Calculated properties

| Crystal | Space group | Case | Method | Remark | Result |
|---|---|---|---|---|---|
| zero-bias junction of w-AlN(0001) with O-terminated RuO2(100) on both sides | - | 8 cation planes thick, rutile RuO2 strained to fit the film, single domain, planes counted from the interface that the polarization points away from | r2SCAN+rVV10 | not checked against measurements; an electrode reconstructed; an interface reacted | cation ⟨q_Bader⟩ in cation layer 7 2.40 e; cation ⟨q_Bader⟩ in cation layer 8 2.39 e |
| tetragonal zirconia | - | palladium atom occupying a zirconium lattice site | DD-RSH-CAM | less sure for a partly filled d or f shell; an unsure finite-size correction | (6+/2+) level relative to the valence band maximum 1.59 eV; (6+/2+) level's depth below the conduction band minimum 5.08 eV |
| Ru | P63/mmc | solute Ag on the (0001) surface, unreconstructed, with the B step (close-packed, with a triangular microfacet), on the vicinal (01-19) surface with terraces 10.5 Å wide on average, between A and B steps in turn, one Ag per 8.1 Å of step, with Ag in place of a top-layer Ru atom at the step's foot | GGA-PBEsol | - | vertical distance above the unrelaxed step edge -1.97 Å; lateral offset from the unrelaxed step edge toward the lower terrace 0.89 Å; shortest Ag-Ru interatomic distance 2.66 Å |
| H_O (one H on an O site) in amorphous In-Ga-Zn oxide with In:Ga:Zn = 2:3:1 | - | charge 0, with H bonded to Ga at 1.62 Å, In at 2.17 Å, and 2.66 Å from the nearest O | r²SCAN | a learned potential made the glass | q_Bader(H) -0.48 e |
| SnClBr⁻ formation by electron attachment to gas-phase SnCl2Br with loss of a neutral chlorine atom | - | - | B2GP-PLYP-D3(BJ)//ωB97X-D3(BJ) | not checked against measurements | thermochemical threshold at 0 K 0.17 eV |
| Al3Pd2 | P-3m1, No. 164 | D513 structure, in tension along [0001], other stresses relaxed | GGA-PBEsol | - | σ_true at 1% tensile strain 2.23 GPa; σ_true at 2.5% tensile strain 5.25 GPa; σ_true at 5% tensile strain 9.03 GPa; σ_true at 7.5% tensile strain 11.7 GPa; σ_true at 10% tensile strain 13.6 GPa; σ_true at 12.5% tensile strain 14.9 GPa |
| Σ15 (5-12)[11-2] symmetric tilt grain boundary in fcc Rh | - | - | r²SCAN | - | site-to-nucleus distance of the largest interstitial site 2.28 Å |
| isolated neutral Nb–La diatomic system | - | lowest electronic state found, relative to the separate atoms | scalar-relativistic PBE0 | not checked against measurements | interaction energy ΔE_int at 0.8 Å 632.3 eV; interaction energy ΔE_int at 0.9 Å 400.6 eV; interaction energy ΔE_int at 1 Å 260.2 eV; interaction energy ΔE_int at 1.1 Å 168.2 eV; interaction energy ΔE_int at 1.2 Å 109.7 eV; interaction energy ΔE_int at 1.3 Å 70.70 eV |